{"compound": "hexagonal La2O3", "space_group": "P-3m1", "system": "Ti_La center, overall spin moment 1 μB when the defect charge is 0, 0 μB when it is -1, metastable arrangement when it is -1", "method": "DD-r²SCAN + one-dimensional multiphonon theory with HSE06 coupling", "remark": "a lower electronic state was found; from an extrapolated curve; such values missed their lab check badly, and real capture can be far faster", "electron capture cross section by direct multiphonon emission at 300 K for the defect in charge state 0 [cm²]": 9e-15}
{"compound": "monoclinic HfO2", "system": "Zr_Hf–O_i complex, charge -1, spin 1/2, about C1 symmetry, nucleus: Hf with 8 O at 2.05 to 2.32 Å, 2.18 Å from the atom with the most spin", "method": "DD-PBE0 on HSE06 geometries", "remark": "this charge is never the stable one; the isotropic part lacks core polarization", "isotropic hyperfine coupling constant of ¹⁷⁷Hf [MHz]": -20.5, "¹⁷⁷Hf anisotropic hyperfine parameter b (A∥ = a + 2b) [MHz]": -0.66}
{"compound": "wurtzite GaN", "space_group": "P63mc", "system": "B on Ga's site next to Cd on Ga's site, charge -1, atom: Cd with 4 N at 2.19 to 2.21 Å, part of the defect", "method": "r²SCAN ΔSCF", "remark": "such values missed their lab check, which had only other elements", "Cd 3d XPS chemical shift vs. Cd on the Ga site (q = -1) [eV]": 0.09, "Cd 3d BE shift due to initial-state effects, relative to the Cd-on-Ga defect at q = -1 [eV]": 0.10, "final-state contribution to the Cd 3d core-level shift relative to Cd on the Ga site in charge state -1 [eV]": -0.01}
{"compound": "β-Mo2N, clean (001) surface", "system": "ordered monolayer of the phosphonic acid C18H39O3P (R-PO(OH)2 → RPO3H* + ½ H2, R = octadecyl), 3.69 molecules/nm², 2 per cell", "method": "BEEF-vdW on rev-vdW-DF2 geometries", "remark": "this kind of calculation missed its lab check; r2SCAN+rVV10's magnetism here may be an artefact; such changes were mostly too negative; protons moved, so the layer isn't quite the equation's product", "work function change upon coating [eV]": -0.92}
{"compound": "aqueous Hf-O scission with H3PO4 as the etching species (Hf(OH)F2-OHf(OH)3 cluster for HfO2)", "system": "extra explicit waters: 3, etchant: 1 M, path: new group binds to the metal first", "method": "ωB97M-V/SMD//B3LYP-D4", "remark": "this method missed its lab check; in ωB97M-V/SMD it lies below a neighboring minimum, so is no barrier from that side; includes the metal's uptake of water; the metal may hold too few waters; forms with a further bridge, which can be much lower, were left out", "ΔG‡(TS2, H transfer) measured from the separated reactants at 25 °C [kJ mol⁻¹]": -131.5}
{"compound": "bare Al(111) surface", "system": "N atom (bonded to 2 C and Si, and to Al of the surface) of intact adsorbed SiH3(NMe2), adsorbed at a surface density of 0.91 × 10¹⁴ per cm²", "method": "r²SCAN ΔSCF on r²SCAN+rVV10 geometries", "remark": "its lab check passed, but had no case like this", "binding energy of the N 1s photoemission line (zero at the Fermi level, calibrated using one measured line) [eV]": 400.24}
{"compound": "clean cobalt (0001) surface", "system": "ordered monolayer of the phosphonic acid C18H39O3P (R-PO(OH)2 → RPO3* + H2, R = octadecyl)", "method": "optB88-vdW on rev-vdW-DF2 geometries", "remark": "not checked against measurements; a small difference, which magnifies errors", "differential reaction energy per molecule from 3.17 to 3.81 molecules/nm² (negative = favorable) [eV]": -1.4, "differential reaction energy per molecule from 3.81 to 4.76 molecules/nm² (negative = favorable) [eV]": -6.1}
{"compound": "O vacancy near the o-HfO2(100)/a-SiO2 interface", "system": "z = 5.9 Å into a-SiO2 (z = 0 at interface 2), bonding neighbors: 2 Si", "method": "TASK", "remark": "one site in one model; shallow levels aren't counted", "most stable charge state for EF at the valence band maximum of orthorhombic HfO2 [e]": 2, "stable charge state (EF at CBM of orthorhombic HfO2) [e]": 0.00}
{"compound": "low-cristobalite SiO2(101) carrying 4.9 single (Q³) SiOH groups per 100 Å²", "system": "reaction O-H* + Al(acac)3 → O-Al(acac)2* + Hacac (first ligand exchange), slab area 1.63 nm² per cell", "method": "RPBE//r²SCAN+rVV10", "remark": "not checked against measurements", "pre-reaction adsorption energy (negative = energetically favorable) [eV]": 0.23, "overall reaction energy ΔE (isolated reactants → isolated products) [eV]": 0.22, "reaction energy from isolated reactants to adsorbed products (before desorption) [eV]": 0.77, "desorption energy E_des of the gaseous product [eV]": -0.54}
{"compound": "polar orthorhombic (Pca21) HfO2 with Er on 6.25% of the cation sites and compensating vacancies on 1.56% of the O sites", "system": "-2% biaxially strained (001) film, disorder represented by a single Hf30Er2O63 SQS, concerted polarization flip via Pbcm as the oxygens pass between cations from one side of their plane to the other", "method": "LDA", "remark": "the same calculation in r2SCAN+rVV10 missed its lab check; real films switch at far lower fields", "Ec (intrinsic, max. path slope, forward) [MV/cm]": 22.3, "Ec (intrinsic, max. path slope, backward) [MV/cm]": 22.9}
{"compound": "Ge(110), with one H on each top Ge atom", "system": "etch step (*Ge)(*GeH)Ge(OH)2 + H2O(g) + H2O(g) → (*Ge)Ge(OH)3 + *GeH2 + H2O(g) (H2O breaking the Ge-Ge chain bond, with a second H2O as the proton's relay; once the site has reacted with 1 H2O), 1.36 nm² cell", "method": "RPBE//r²SCAN+rVV10", "remark": "r2SCAN+rVV10 missed its lab check on barriers; a higher saddle may lie on the way; the saddle covers only a later part of the step", "barrier height ΔE‡ above the adsorbed pre-reaction complex [eV]": 2.14, "TS energy relative to isolated reactants [eV]": 1.77}
{"compound": "Pd-doped stepped Ir(211) (one dopant atom on the Ir site 2.2 Å below the surface)", "method": "rev-vdW-DF2", "h_Pd above the clean-surface top atomic plane [Å]": -2.29, "shift of Pd from its lattice site [Å]": 0.05, "r(Pd–nearest Ir) [Å]": 2.68, "Bader net atomic charge Q(Pd) [e]": 0.05, "maximal displacement magnitude among host atoms [Å]": 0.03}
{"compound": "non-crystalline Ga-Zn oxide of metal composition Ga:Zn = 1:5", "system": "O atom (of a hydroxyl; neighbours Zn at 1.94 Å (which has 4 O), Zn at 2.01 Å (4 O), Zn at 2.10 Å (4 O); H at 0.994 Å; 0.99 Å from the defect) at interstitial H (charge +1; as a hydroxyl; nearest metals Zn at 2.5 Å, Ga at 2.5 Å, Zn at 2.5 Å, Zn at 2.6 Å and Zn at 2.7 Å)", "method": "LAK ΔSCF on r²SCAN geometries", "remark": "a learned potential made the glass; without the cell's charged background, about 0.2 eV higher per unit of positive charge", "O 1s BE shift vs. mean O BE of the defect-free film [eV]": 1.17}
{"compound": "amorphous In-Ga-Zn oxide (In:Ga:Zn = 1:1:2)", "system": "O atom (bonded to 2 In and 2 Zn; to 2 In and 1 Zn without the defect; 2.56 Å from the defect) at an O vacancy holding one H (charge -1; as H on metal; the missing O was bonded to 2 In and 2 Zn; nearest metals Zn at 1.7 Å, Zn at 2.0 Å, In at 2.1 Å, In at 2.1 Å and In at 3.1 Å)", "method": "HSE06 on r²SCAN geometries", "remark": "such values missed their lab check; a learned potential made the glass; it may ionize in a larger cell; metals trap two of the electrons, and in HSE06 such forms are almost never as stable as charge +1", "¹⁷O quadrupolar coupling constant C_Q [MHz]": -2.03}
{"compound": "lone Bi ad-atom on Ru(0001)", "method": "transition-state theory on r²SCAN+rVV10", "remark": "this method missed its lab check on barriers", "single-path hopping rate in the most favourable direction at 25 °C [s⁻¹]": 9.8e+09, "single-path hopping rate in the most favourable direction at 100 °C [s⁻¹]": 2.5e+10}
{"compound": "3C-SiC", "system": "Al_Si–B_Si complex, 3C polytype, charge -1, spin 1/2, about Cs symmetry, nucleus: C with 1 B at 1.86 Å and 3 Si at 1.88 to 1.89 Å, 2.74 Å from the atom with the most spin", "method": "r²SCAN on HSE06 geometries", "remark": "in a test radical the isotropic part was over 25% off the all-electron value", "¹³C Fermi contact term a [MHz]": 61.1, "dipolar part of the ¹³C hyperfine interaction, (A∥ − A_iso)/2 [MHz]": 15.0}